Simulation summary

PBE+D3(BJ) gives a sheet of BiInSe3 (space group R3m) (2 layers) (remark: doubtful) an ionization potential of 5.99 eV.
LAK predicts that C substituting for N (next to 3 Ge) in Zr3Ge3N8 (space group R3) (1 in 16) has a net spin moment of the cell of 1 μB and a largest spin moment on one atom of 0.453 μB.
RPBE predicts that a Ga dopant on a Mg site (Ga_Mg) (site 1 of 2) in Mg3CaH8 (space group #71) (1/6 substitution) (remark: doubtful) has a theoretical widest gap near the Fermi level of 1.915 eV.
r²SCAN gives a neutral S vacancy (site 3 of 5) in Zr2Sn2S7Se (space group Cm) (24-atom cell) a mean outward shift of the defect site's first shell of neighbours of 0.105 Å and a largest shift of a host atom of 0.571 Å.
revPBE predicts that a S dopant on a Br site (S_Br) in LiBr (space group #139) (doped at 1 in 16, biaxially strained by +2% in the (001) plane) has a net spin moment of the cell of 1 μB and a largest spin moment on one atom of 0.690 μB.
rev-vdW-DF2 predicts that a two-dimensional crystal of GeC (space group #187) (3 ML) has a cleavage energy of 0.36 J/m².
rev-vdW-DF2 predicts that neutral Se on the S site (Se_S) in TaWS2Se2 (space group #187) (24-site supercell) has a density of states within about 0.4 eV of the Fermi level of 0.365 states/eV per atom.
PBEsol predicts that ordered TiGa0.5Al0.5 (space group #47) has a formation energy of -0.47 eV per atom.